First-principles data

| compound | space group | case | measured | method | remark | result |
|---|---|---|---|---|---|---|
| ordered In$_{0.75}$Al$_{0.25}$P | Cm | - | - | PBEsol | - | volume 24.1 Å³/atom |
| α-CuInSe$_2$ | - | cadmium substitutional on indium (Cd$_{\mathrm{In}}$), 1 out of 8 | - | r2SCAN | - | calculated gap between filled and empty levels 0.000 eV |
| ordered In$_{0.5}$Ga$_{0.5}$Se$_{0.5}$Te$_{0.5}$ | R3m | - | - | PBE+D3(BJ) | - | mean electron effective mass 0.07 m_e |
| MgHfN2 | I-42d | (110) surface, 5.1 Å film | - | optB88-vdW | - | ionization energy 3.81 eV |
| CoRuSi | P-62m | aluminum substitutional on silicon (Al$_{\mathrm{Si}}$) (next to 3 Co, 6 Ru and 2 Si), 1 out of 9 | - | PBEsol | - | density of states within about 0.4 eV of the Fermi level 1.108 states/eV per atom; spin polarisation near the Fermi level -39.41 %; net spin moment of the cell 15.09 μB; largest spin moment on one atom 1.292 μB |
| rutile GeO$_2$ | - | (100) surface, 6.6 Å slab | - | r2SCAN | - | ionization energy 8.87 eV |
| ordered GeS$_{0.25}$Te$_{0.5}$Se$_{0.25}$ | Pm | - | - | r²SCAN+rVV10 | - | mean electron effective mass 0.23 m_e |
| Al$_3$As$_4$Ga$_3$Sb$_2$ | Cm | - | - | PBE | - | hole mass (harmonic mean over directions) 0.107 m_e; energy of mixing from Ga3As2Sb and Al3As2Sb in the Imm2 structure 2.880 meV/atom |
| CsCl-type RuSi | - | vanadium substitutional on silicon, 1 out of 16 | - | PBE | doubtful | substitution energy 0.77 eV |
| alpha-quartz SiO2 | P3221 | (0001) surface, 18.4 Å film | SiO2 (amorphous): ionisation energy = 9.4 eV | PBE | - | ionization energy 8.40 eV |
| geikielite (MgTiO3) | R-3 | - | band gap = 3.7 eV (298 K) | HSEsol | - | calculated band gap 5.27 eV |
| CdGeTe$_4$Tl$_2$ | I-42m | lead substitutional on thallium (Pb$_{\mathrm{Tl}}$), 25% Pb substitution | - | vdW-DF-C09 | doubtful | calculated gap between filled and empty levels 0.000 eV |